DFT results

1. KRhO2 (P-3m1): OFR2 directionally averaged hole effective mass (harmonic mean) 3.080 m_0